At the DFT (r2SCAN) level, an H atom (of a hydroxyl; nearest O at 0.966 and 2.44 Å; its O has Ga at 1.96 Å (which has 5 O), Zn at 2.21 Å (5 O)) at interstitial H (charge -1; as a hydroxyl; nearest metals Ga at 2.4 Å, Zn at 2.6 Å, In at 2.9 Å, Zn at 3.0 Å and Zn at 3.0 Å) in amorphous In-Ga-Zn-O (In:Ga:Zn = 1:3:2) (remark: such values missed their lab check, which had only other elements; a learned potential made the glass; metals trap two of the electrons, and in HSE06 such forms are almost never as stable as charge +1; includes a lasting rearrangement of the glass) shows a ²H quadrupole coupling constant C_Q of 0.299 MHz and a quadrupolar asymmetry parameter ηQ of 0.08.
According to ωB97M-V//r2SCAN+rVV10, 3-hexyne adsorbed on β-Si3N4(0001) surface with OH and NH densities of 6.0 and 6.0 nm⁻², respectively (1.50 nm² cell) (remark: not checked against measurements; the slab has a lower form) has an E_ads of the molecule (negative = bound) of -0.69 eV.
At the rev-vdW-DF2//r2SCAN+rVV10 level, the reaction C2F3O2* + H* → CF3COOH at a full inhibitor layer of CF3COOH (bound by CF3COOH + OH* → C2O2F3* + H2O; 3.4 per nm²) on amorphous SiO2 with 4.1 OH per nm² (1.45 nm² cell) (remark: r2SCAN+rVV10 missed its lab check on layers' densities and losses; one patch of a glass that a learned potential made; the adsorbed product is no minimum; the slab has a lower form) shows a reaction energy before product desorption of 0.54 eV and a by-product desorption energy of 0.60 eV.
According to r2SCAN+rVV10, P42/nmc ZrO2 containing 6.25 cation% Al, 3.12 cation% Si and compensating vacancies on 1.56% of O sites (stress-free, one quasi-random Zr29Al2SiO63 cell) (remark: the tetragonal cell is distorted, and is tetragonal only on average) has an O effective coordination number of 3.0 and an average bond length lav of O of 2.084 Å.
According to r2SCAN ΔSCF on r2SCAN+rVV10 geometries, a C atom (bonded to H and 2 C, and to Al of the surface) of intact adsorbed benzene on pristine α-Al2O3(0001) (coverage 0.73 per nm²) (remark: not checked against measurements) has a core-level C 1s binding-energy shift (relative to C bonded to H and 2 C in gaseous C6H6) of 0.25 eV, an initial-state part of the C 1s shift (relative to C bonded to H and 2 C in gaseous C6H6) of 1.12 eV and a final-state (screening) part of the C 1s shift (relative to C bonded to H and 2 C in gaseous C6H6) of -0.87 eV.
At the PBE0-D3(BJ)//ωB97X-D3(BJ) level, the gas-phase ion-pair formation e⁻ + HfCl2(OtBu) → HfCl2⁻ + OtBu⁺ (rearranged) + e⁻ (remark: not checked against measurements) shows a thermochemical threshold at 0 K of 9.97 eV.
At the DD-PBE0 level, interstitial H in amorphous InGaZnO4 of low density (5.53 g/cm³) (168-atom sample no. 2, Fermi level at the conduction band minimum, against ½H2) (remark: a learned potential made the glass; the activation energy is too high, to judge by measurements; the highest saddle's energy is only estimated) shows an E_form,min + E_mig (long-range), charge +1 of 0.86 eV.
At the HSE06 on r2SCAN geometries level, an In atom (bonded to 5 O; 3.65 Å from the defect) at an O vacancy (charge 0; the missing O was bonded to 2 In, 1 Ga and 1 Zn; nearest metals In at 1.7 Å, Zn at 1.9 Å, In at 2.5 Å, Ga at 2.6 Å and Zn at 3.5 Å) in amorphous In-Ga-Zn-O (In:Ga:Zn = 4:2:3) (remark: such values missed their lab check, which had only other elements; a learned potential made the glass; it may ionize in a larger cell) shows a ¹¹⁵In quadrupolar coupling constant C_Q of -218 MHz.
At the r2SCAN+rVV10 level, the band of the wag of CH2 bonded to C and Zn (mixed with the rock of CH3 bonded to C; one mode per cell) at the reacting site after the step O-H* + ZnEt2 → O-ZnEt* + C2H6 on hydroxylated monoclinic HfO2(-111) with terminal and bridging OH densities of 2.3 and 2.3 nm⁻² respectively (1.3 nm² cell) (remark: such values missed their lab check in r2SCAN+rVV10; the product may have lower forms) shows a harmonic vibrational frequency of 1180 cm^-1 and a harmonic frequency with H replaced by D of 987 cm^-1.
According to r2SCAN on r2SCAN+rVV10 geometries, a surface Mo atom (bonded to 10 Mo, and to 2 C of the adsorbate; level with the adsorbate-free surface's top heavy atom) beside intact adsorbed Mo(CO)6 on uncovered (110) face of molybdenum (coverage 0.89 per nm²) (remark: partly dissociated, with a bond stretched by over 18%) has a Bader charge on Mo in the ground state of 0.32 e and a QTAIM charge of Mo in the presence of the core hole, including the hole's charge of -0.14 e.
At the ωB97X-D3(BJ) level, the transition state of the gas-phase abstraction Rh(cod)Cp + CH3 → Rh(cyclo[CH2CH2CHCHCH2CHCHCH])Cp + CH4 (doublet path; cod: 1,5-cyclooctadiene) shows a length of the breaking C–H bond of 1.28 Å, a C-H Mayer bond order (breaking bond) of 0.56, a length of the developing carbon–hydrogen bond of 1.44 Å and a MBO of the forming C–H bond of 0.48.
At the scalar-relativistic r2SCAN level, a free pair of neutral germanium and selenium atoms (lowest electronic state found, positive if the Se end is positive) shows an electric dipole moment at an internuclear distance of 1.2 Å of 1.27 D, an electric dipole moment at an internuclear distance of 1.3 Å of 1.18 D, an electric dipole moment at an internuclear distance of 1.4 Å of 1.01 D, an electric dipole moment at an internuclear distance of 1.5 Å of 0.76 D, an electric dipole moment at an internuclear distance of 1.6 Å of 0.45 D and an electric dipole moment at an internuclear distance of 1.8 Å of -0.31 D.
According to r2SCAN+rVV10, ZrO2 (polar orthorhombic Pca2₁) doped with Sr on 3.12% of the cation sublattice and charge-balanced by vacancies on 1.56% of O sites ((001) film at +2% biaxial strain, one quasi-random Zr31SrO63 cell) has an average Born effective charge of Sr of 2.63 e, an average Born effective charge of Zr of 5.34 e and an average Born effective charge of O of -2.67 e.
According to DD-RSH-CAM, a Si_O center in cubic Y2O3 [Ia-3] (remark: an unsure finite-size correction; the host's gap may be too wide) has a (6+/5+) defect level above the top of the valence band of 3.09 eV and a (6+/5+) defect level below the bottom of the conduction band of 3.99 eV.
At the r2SCAN+rVV10//rev-vdW-DF2 level, the reaction Ti(N(CH3)2)2(NH3)Cl* → Ti(N(CH3)2)2Cl* + NH3* on N/Ti-terminated TiN(100) (remark: this method puts whole depositions too far uphill) shows an energy of reaction with all species adsorbed separately of 0.19 eV.
At the r2SCAN+rVV10 level, CH4 on OH-terminated 4H-SiC(0001), all top-layer Si dangling bonds capped by OH (coverage 1.02 per nm², intact) (remark: an idealized termination) shows a shortest adsorbate-surface C(ads)···H(surf) contact (non-bonded) of 2.62 Å and a maximum adsorption-induced C–H bond length change of 0.002 Å.